Calculated properties

PBEsol run on SiSn (I-4m2) finished: density of states within about 0.2 eV of the Fermi level = 0.420 states/eV per atom, mean Fermi velocity = 12.08 10⁵ m/s
rev-vdW-DF2 run on CrPtTe4 (P2/m), at 2 gigapascals finished: density of states within about 0.2 eV of the Fermi level = 0.367 states/eV per atom, spin polarisation near the Fermi level = 14.37 %, largest spin moment on one atom = 2.783 μB
PBEsol run on LaNbSe4 (P-4m2) finished: density of states within about 0.2 eV of the Fermi level = 0.293 states/eV per atom
PBE run on NaYBi (I4/mmm) finished: density of states within about 0.2 eV of the Fermi level = 0.450 states/eV per atom
PBEsol run on HfNbSeSTe2, ultrathin sheet, uniaxial ΔL/L0 = +2.4% along the in-plane direction orthogonal to a shortest lattice vector (remark: doubtful) finished: density of states within about 0.2 eV of the Fermi level = 0.629 states/eV per atom
PBEsol run on RuCoSi2Sb2 (R3m), biaxially strained by +1% in the (0001) plane finished: density of states within about 0.2 eV of the Fermi level = 0.322 states/eV per atom, energy relative to the unstrained cell = 1.098 meV/atom, mean in-plane stress, positive in tension = 1.015 GPa
PBEsol run on L12 Pd3Fe finished: density of states within about 0.2 eV of the Fermi level = 0.945 states/eV per atom, mean Fermi velocity = 2.936 10⁵ m/s, spin polarisation near the Fermi level = -47.71 %, largest spin moment on one atom = 3.248 μB; vs measured: ordered moment = 2.73 μB (AuCu3 type, for Fe, literature value, atomic order possibly incomplete)
rVV10 run on cadmium antimonide (P4/mmm) finished: density of states within about 0.2 eV of the Fermi level = 0.468 states/eV per atom
LDA run on L12 Cu3Al finished: density of states within about 0.2 eV of the Fermi level = 0.299 states/eV per atom, mean Fermi velocity = 10.50 10⁵ m/s
LDA run on dimanganese phosphide (P-62m), ferromagnetic order (remark: doubtful: it relaxed to a cell whose proportions differ from the given one's by over 8%) finished: density of states within about 0.2 eV of the Fermi level = 1.069 states/eV per atom, spin polarisation near the Fermi level = -14.13 %, largest spin moment on one atom = 1.784 μB; vs measured: Mn2P (hexagonal, P-62m): ordered moment = 0.02 μB (for Mn, 4.2 K, Mn I site)
PBE run on NbW6 (C2/m) finished: density of states within about 0.2 eV of the Fermi level = 0.381 states/eV per atom
PBEsol run on Ni3Sn (Pmmn) (remark: doubtful) finished: density of states within about 0.2 eV of the Fermi level = 0.622 states/eV per atom
r2SCAN run on Pt2NiGe2 (Amm2), uniaxially strained by +0.5% along [100] finished: density of states within about 0.2 eV of the Fermi level = 0.413 states/eV per atom
r2SCAN+rVV10 run on AuCu3-type YPd3 finished: density of states within about 0.2 eV of the Fermi level = 0.469 states/eV per atom, mean Fermi velocity = 4.695 10⁵ m/s
PBEsol run on GaVS4 (Cmmm) (remark: doubtful) finished: density of states within about 0.2 eV of the Fermi level = 0.407 states/eV per atom
PBE run on ZrTiBr3Cl3 (P31m), biaxially strained by +1% in the (0001) plane finished: density of states within about 0.2 eV of the Fermi level = 0.534 states/eV per atom, spin polarisation near the Fermi level = 80.57 %, largest spin moment on one atom = 0.294 μB